DFT results

Compound  Space group  Method  ρ_calc [g/cm³]  Average nearest-neighbour interatomic distance [Å]  Unit-cell edge length a [Å]  Lattice parameter b [Å]  Lattice constant c [Å]  Mean bond length between the Hf site and its 4 nearest neighbours [Å]
ordered HfGe0.75Sn0.25  Cmm2  r2SCAN meta-GGA  11.07  2.807  6.410  8.638  5.694  2.827